(010)-oriented Ni2PI surface (Cm), 5.6 Å film | PBE | γ_surf 0.59 J/m2
GaAl4N5 (C2/m), neutral N self-interstitial, 30-atom cell | PBE | calculated maximum bandgap in the neighbourhood of the Fermi energy 2.720 eV | calculated occupied-unoccupied gap 0.019 eV